{"formula": "Sr3Sn4As4", "sg": "C2/m, monoclinic", "xc": "r²SCAN+rVV10", "formation energy from the elements [eV/atom]": -0.8}
{"formula": "RhPd3Si2", "sg": "Pmc21, orthorhombic", "xc": "r²SCAN", "formation energy from the elements [eV/atom]": -0.7}
{"formula": "CuMg24Cd7O31F", "sg": "Cm, monoclinic", "xc": "r²SCANh", "formation energy from the elements [eV/atom]": -2.4}
{"formula": "Li3NiFeSc3O8", "sg": "R-3m", "xc": "r²SCAN+U", "formation energy from the elements [eV/atom]": -2.8}
{"formula": "La4Ir3", "sg": "I-43d", "xc": "r²SCAN+rVV10", "formation energy from the elements [eV/atom]": -0.7}
{"formula": "WO3", "sg": "Amm2", "xc": "r²SCAN", "formation energy from the elements [eV/atom]": -2.3, "measured": "WO3 (P21/c): formation enthalpy -843.4 kJ/mol"}
{"formula": "SbP9", "sg": "P21/m, monoclinic", "xc": "r²SCAN+rVV10", "formation energy from the elements [eV/atom]": 0.0}
{"formula": "Hf2NbN3", "sg": "I4/mmm, tetragonal", "case": "spin polarization neglected", "xc": "r²SCAN", "formation energy from the elements [eV/atom]": -1.7}
{"formula": "Zr24AsO47", "sg": "P1, triclinic", "xc": "r²SCAN", "formation energy from the elements [eV/atom]": -3.6}
{"formula": "MgIn2GeN4", "sg": "I-42m, tetragonal", "xc": "r²SCAN", "formation energy from the elements [eV/atom]": -0.4}
{"formula": "Rb2MgAlGe2", "sg": "Pccm", "xc": "r²SCAN", "formation energy from the elements [eV/atom]": -0.2}
{"formula": "ZnAl(PO4)F2", "sg": "Pna21, orthorhombic", "xc": "HSE", "formation energy from the elements [eV/atom]": -2.7}